| crystal | symmetry | case | theory | remark | magnetic moment [μB/atom] | experiment |
|---|---|---|---|---|---|---|
| MoFe$_2$Pt$_3$ | P4/mmm | - | GGA-PBEsol | - | 1.09 | - |
| NiZrGeAs | P4/nmm | - | TASK | doubtful: the run may have ended in a false, metastable or unconverged electronic or spin state | 0.08 | - |
| NbW$_2$Co$_4$ | I4mm | - | r2SCAN meta-GGA | - | 0.96 | - |
| Mo$_2$Zr$_2$S$_5$Te$_3$ | P3m1 | at the lattice parameters of Mo$_2$W$_2$S$_5$Te$_3$ | DFT-LDA | - | 0.00 | - |
| Mn$_3$Ga | Pmm2 | - | GGA-PBEsol | doubtful | 0.32 | Mn3Ga (D022, I4/mmm): saturation moment per atom 0.26 μB |
| CoGaGe | P4/nmm | -2.4% biaxial strain in the (001) plane | rSCAN | - | 0.18 | - |
| manganese aluminum germanide | Pmmn | ferromagnetic alignment | HSE06 hybrid DFT | - | 1.04 | MnAlGe (Cu2Sb type, P4/nmm): saturation moment per atom 0.567 μB |
| CoMnVS$_4$ | Cm | collinear up-up-down state | DFT-LDA | - | 0.00 | - |